First-principles data

Calculations on In at the Sn position (In_Sn) (next to 2 S and 4 Se) in ZrSn3S4Se4 [Cm] (1 in 6) with DFT (LDA) yield a calculated E_LUMO − E_HOMO of 0.000 eV.
With DFT (LDA), we obtain for neutral antisite As on the Ga sublattice (As_Ga) (site 5 of 5) in ordered GaP0.125As0.875 [Pmm2] (32-atom cell) a calculated E_LUMO − E_HOMO of 0.000 eV.
Calculations on neutral interstitial N (N_i) in Ga7N2P3As2 [P1] (28-atom cell) with MS-PBEl yield a calculated E_LUMO − E_HOMO of 0.052 eV.
Calculations on Bi at the Pt position (Bi_Pt) in half-Heusler TiPtGe [F-43m] (12.5% Bi) with DFT-HSE06 (remark: doubtful: the moment doesn't fit the electron count, so bands are partly filled on this k-mesh) yield a calculated E_LUMO − E_HOMO of 0.000 eV, a total spin magnetic moment of the cell of 3.25 μ_B and a largest local spin magnetic moment μ_spin of 0.803 μ_B.
Calculations on S at the P position (S_P) in RuAsP [P2/m] (25% S) with rSCAN yield a calculated E_LUMO − E_HOMO of 0.000 eV.
Calculations on C at the N position (C_N) (site 2 of 4) in In2NP [P3m1] (1 in 12) with DFT-PBEsol yield a calculated E_LUMO − E_HOMO of 0.000 eV.
Calculations on a neutral H interstitial defect (H_i) in Cd2HgSeTe2 [P3m1] (36-atom cell) with DFT-r2SCAN yield a calculated E_LUMO − E_HOMO of 0.000 eV.
With SOGGA, we obtain for the neutral In vacancy (V_In) in indium(III) arsenide [P4_2/mnm] (32-atom cell) a calculated E_LUMO − E_HOMO of 0.000 eV.
With DFT (LDA), we obtain for As at the Se position (As_Se) (next to 3 Hf) in Hf2ZrS4Se2 [P3m1] (1 in 8) a calculated E_LUMO − E_HOMO of 0.000 eV.
With DFT-r2SCAN, we obtain for neutral antisite Sb on the Ga sublattice (Sb_Ga) (site 3 of 3) in In3Ga3As4Sb2 [Pmm2] (24-atom cell) a calculated E_LUMO − E_HOMO of 0.000 eV.
Calculations on neutral interstitial Ga (Ga_i) in ordered Ga0.5Al2.5N2P [P3m1] (36-atom cell) with vdW-DF3-opt2 yield a calculated E_LUMO − E_HOMO of 0.000 eV.
Calculations on a neutral Cu interstitial defect (Cu_i) in ordered In0.125Ga0.625Al0.25N [P3m1] (48-atom cell) with DFT-HSE06 yield a calculated E_LUMO − E_HOMO of 0.000 eV.